DFT results

According to DFT-r2SCAN, orthorhombic TiCuZnGa (space group Pmmm) has a V$_{zz}$(Ti) of 0.62 ×10²¹ V/m², a quadrupole asymmetry parameter for titanium of 0.73, an absolute value of the nuclear quadrupole coupling constant of titanium of 3.70 MHz, a highest ν$_{NQR}$(Ti) of 0.747 MHz, a V$_{zz}$(Cu) of 1.70 ×10²¹ V/m² and a quadrupole asymmetry parameter for copper of 0.52.
According to DFT-r2SCAN, Ni2PdAl2 (space group P4/mbm) has a bulk resistivity times mean free path along the axis where the product is largest of 15.3 ×10⁻¹⁶ Ω m².
At the DFT-r2SCAN level, monoclinic Pd$_2$Au$_2$Zn (space group C2/m) shows a V$_{zz}$(Zn) of -0.90 ×10²¹ V/m², a quadrupole asymmetry parameter for zinc of 0.84, an absolute value of the nuclear quadrupole coupling constant of zinc of 2.66 MHz and a highest ν$_{NQR}$(Zn) of 0.723 MHz.
At the r²SCAN shifted to the HSE06 gap level, triclinic Tl$_2$HAsO$_4$ (space group P1) shows a refractive index at 589 nm in a direction 33° from the a axis of 1.96, a RI at 589 nm (vibration direction 45° from b) of 2.04 and a n (λ = 589 nm, E at 35° to c) of 2.10.
According to DFT-r2SCAN, cubic V$_3$PtN (space group Pm$\bar{3}$m) has a bulk modulus K of 226 GPa.
At the DFT-r2SCAN level, hexagonal Ti$_2$CoGa$_3$ (space group P6$_3$/mmc) shows an average volume per atom of 14 Å³ per atom.
According to DFT-r2SCAN, Heusler ScCu$_2$Al has a position of the reflectivity dip of 420 nm and a R at the reflectance dip of 32 %.
At the DFT-HSE06 level, monoclinic Cs$_2$SrSn$_2$Se$_4$ (space group C2/m) shows a calculated band gap E$_g$ of 1.2 eV.
At the r²SCAN+U level, triclinic Ni$_2$Mn$_3$V(PO$_4$)$_6$ (space group P1) shows a m$_e$* (3° from [001]) of 0.87 mₑ and an electron effective mass along a direction 4° from [100] of 0.88 mₑ.
At the r²SCAN+U level, tetragonal Ba$_2$TaVO$_6$ (space group I4/mmm) shows a per-atom electron population of the occupied Ba(5p) states of 5.9, a Ba 5p-band center vs. VBM (occupied states) of -11.62 eV, a per-atom electron population of the occupied Ta(5d) states of 2.4, a Ta 5d-band center vs. VBM (occupied states) of -4.81 eV, a per-atom electron population of the occupied V(3d) states of 3.1 and a V 3d-band center vs. VBM (occupied states) of -2.18 eV.
According to r²SCAN+SOC, orthorhombic La$_2$PdTe$_3$ (space group Pnma) has a valence-band spin splitting of 0.00 meV, a valence-band spin-splitting strength α$_v$ of 0.00 eV Å, a conduction band spin-splitting energy of 0.00 meV and a spin-splitting coefficient α for conduction electrons of 0.00 eV Å.
At the DFT-r2SCAN level, monoclinic Au$_5$Zn$_2$Ga$_2$ (space group C2/m) shows a bulk modulus K of 93 GPa.